First-principles data

Ge(111) with every top Ge atom bearing a single H, etch step (*Ge)3Ge(OCH3) + HF(g) → (*Ge)2GeF(OCH3) + *GeH (HF breaking the Ge-Ge back bond), 1.25 nm² supercell | transition-state theory on RPBE//r2SCAN+rVV10 (remark: r2SCAN+rVV10 missed its lab check on barriers) | log10 of the pseudo-first-order rate constant in s⁻¹ per free site, from the gas at 1 Torr and 25 °C -28.5 | log10 of the pseudo-first-order rate constant in s⁻¹ per free site, from the gas at 1 Torr and 250 °C -14.9 | log10 of the pseudo-first-order rate constant in s⁻¹ per free site, from the gas at 1 Torr and 600 °C -7.6 | log10(k/s⁻¹) from the adsorbed state at 25 °C -23.3 | log10(k/s⁻¹) from the adsorbed state at 250 °C -7.9
α-quartz SiO2(10-10) with 7.6 vicinal silanols per nm², band of the O-H stretch of hydrogen-bonded OH bonded to Si (the lower in wavenumber of 2 such; one mode per cell) at the reacting site after the step O-H* + HfCl4 → O-HfCl3* + HCl, 1.3 nm² surface cell | r2SCAN+rVV10 (remark: not checked against measurements; the product may have lower forms) | out-of-plane IR intensity per cell 200 km/mol
aluminum nitride, pair made of the Al vacancy and Si replacing Al, charge +1, spin 3/2, about C1 symmetry, nucleus: Al with 4 N at 1.87 to 1.89 Å, 1.87 Å from the atom with the most spin | PBEsol on HSE06 geometries (remark: the ground state is unsure; the sign means little, as η is near 1) | ²⁷Al nuclear quadrupole coupling constant (NQCC) -2.87 MHz
monoclinic (P21/c) Hf0.5Zr0.5O2 with Sr on 3.12% of the cation sites and compensating vacancies on 1.56% of the O sites, clamped to the polar phase's (001) plane at 0% biaxial strain, in its own lowest orientation, one quasi-random Zr16Hf15SrO63 cell | HSE06 on r2SCAN+rVV10 geometries (remark: not checked against measurements) | energy referenced to the polar Pca21 film -42.2 meV per formula unit
Hf0.5Zr0.5O2 in the polar orthorhombic Pca2_1 structure with La replacing 6.25% of the cations and O vacancies on 1.56% (compensating) and 3.12% (uncompensated) of the O sites, stress-free, single Hf15Zr15La2O61 special quasirandom structure, collective polarization reversal through the nonpolar tetragonal intermediate | r2SCAN+rVV10 (remark: not checked against measurements; the tetragonal structure is distorted) | polarisation switching barrier 65.5 meV per formula unit | energy of the switched state relative to the initial state, with the dopant sites unchanged 52.0 meV per formula unit | half of the polarisation reversal 2P_s along the c-axis 44.2 μC/cm²
a free-standing (001) film of 6 cation layers cut from polar orthorhombic (Pca21) ZrO2, polar axis c, 1×2 cell, with 2 × (OH⁻ added on the positive face and H⁺ added on the negative face), doped with 2 Nd for Zr and 1 O vacancy per 53 Å² cell, dopants in the outermost cation layer at the polarization's negative face | r2SCAN+rVV10 (remark: not checked against measurements) | ECN_av(Nd) 5.2 | avg. bond length (Nd) 2.354 angstrom | mean net atomic charge of Nd from Bader analysis 2.17 e | minimum distance between neodymium atoms 5.23 angstrom | closest Nd-to-O-vacancy distance 2.06 angstrom | mean bond-vector change far from the dopant atoms 0.01 angstrom
bare Cu(111), C atom (in CO; bonded to O, and to 3 Cu of the surface) of the adsorbed product of the step CCTBA → CO* + C11H10Co2O5* (CCTBA dissociates at its Co-C bond), coverage 1.14 per nm² | PBEsol ΔSCF on r2SCAN+rVV10 geometries (remark: its lab check passed, but had no case like this; the product may have lower forms) | BE(C 1s) relative to the Fermi edge with single-line experimental calibration 285.76 eV
low-density a-InGaZnO4 (ρ = 5.24 g/cm³), O atom (neighbours Ga at 2.05 Å (which has 5 O), In at 2.16 Å (5 O), In at 2.21 Å (4 O), In at 2.23 Å (5 O); 2.44 Å from the defect) at an O vacancy (charge 0; the missing O was bonded to 2 In and 1 Ga; nearest metals In at 2.4 Å, In at 2.5 Å, Ga at 3.1 Å, Ga at 3.4 Å and In at 3.5 Å), 1 eV broadening, energies calibrated against the measured ZnO peak | r2SCAN with half a core hole (remark: not checked against measurements; a learned potential made the glass) | σ_peak (O K-edge absorption, 1st of 4 peaks) 1.08 Mb | oxygen K-edge photoabsorption cross section at peak 2 of 4 1.04 Mb | maximum cross-section of the 3rd of 4 peaks in the O K-edge absorption spectrum 0.60 Mb | O K-edge absorption cross section at the 4th of 4 peaks 0.41 Mb
Pt(111)/Pca2_1-Hf0.5Zr0.5O2(111)/Pt(111) junction in short circuit, 6 cation planes thick, ordered alloy, fcc Pt strained to fit the film, abrupt single-domain model, polarization counted from cubic fluorite, with 1/2 O removed for each outermost cation at its top interface, polarized toward the top interface | RPBE on r2SCAN+rVV10 geometries (remark: not checked against measurements; an electrode reconstructed; an electrode reconstructed in the reference capacitor; includes any change in the interface's reconstruction) | energy of the oxygen-poor interface relative to the stoichiometric one (uncorrected, chemical potential set by O2 at 0 K) 1.97 eV per O removed
HfO2/SiO2 on Si(110), Si atom (bonded to 3 O at 1.71 Å and 1 Hf at 3.13 Å; 1.3 Å from the defect's centre; 1.6 Å into the amorphous SiO2 from the Si/SiO2 interface at the channel's upper face) at an O vacancy (charge 0; 2.2 Å into the amorphous SiO2 from the SiO2/HfO2 interface nearest the channel's upper face) in a stack | r2SCAN ΔSCF on HSE06 geometries (remark: atoms' shifts narrowly missed their lab check; one small model of the interface; the frozen core made Si's shifts 12% too large in test molecules; includes this model's interface dipole) | Si 2p BE shift (zero at the mean line inside defect-free Si) 1.60 eV
non-crystalline In-Zn oxide of metal composition In:Zn = 5:1, O atom (bonded to 3 In; 2.61 Å from the defect) at interstitial H (charge +1; as a hydroxyl; nearest metals In at 2.6 Å, In at 2.7 Å, In at 2.7 Å, In at 2.8 Å and In at 2.8 Å) | HSE06 on r2SCAN geometries (remark: such values missed their lab check; a learned potential made the glass) | C_Q (e²qQ/h) of ¹⁷O 5.02 MHz
SnF4 in its bulk form [I4/mmm], etch reaction SnF4(s) + 2 CO(g) → SnF4(CO)2(g) | ωB97M-V//r2SCAN+rVV10 (remark: only r2SCAN+rVV10 has a lab check's verdict) | net reaction energy per atom removed 1.50 eV
one Ru adatom at the A step of Mg(0001), the step with a square microfacet | RPBE (remark: the adatom is metastable, as it's lower once it enters or rearranges the surface) | ΔE(terrace → step foot) -1.240 eV
loss of one F atom from adsorbed SiHF to the Ir(100) surface, leaving SiH* and F* | harmonic transition-state theory on rev-vdW-DF2 (remark: this method missed its lab check on barriers) | log10 k_fwd (s⁻¹) at 200 °C -2.0 | log10 k_fwd (s⁻¹) at 300 °C 0.5 | log10 k_fwd (s⁻¹) at 400 °C 2.3 | common logarithm of the rate constant of the back reaction in s⁻¹ per site, at 300 °C and unit coverages 2.6
layered hexagonal (held flat) AlN with Zn on 16.7% of the cation sites and Zr on 16.7% of the cation sites, clamped to the wurtzite phase's (0001) plane at +3% biaxial strain, one quasi-random Al32Zn8Zr8N48 cell | DFT (r2SCAN) (remark: the same calculation in HSE06 missed its lab check) | calculated E_gap (counting any defect levels) 0.9 eV
adsorbed CH2 on a molybdenum (110) surface already covered with 1.7 ethylbenzene molecules per square nanometer, 1.75 nm² cell, PhEt: ethylbenzene | rev-vdW-DF2 (remark: this method missed its lab check on clean surfaces; the search may have missed a lower arrangement of the layer) | formation energy with CH4(g) and H2(g) as reference states 0.23 eV